stishovite (SiO$_2$) in P4$_2$/mnm by PBE → bulk modulus B 269 GPa [experiment: bulk modulus 316 GPa (stishovite)]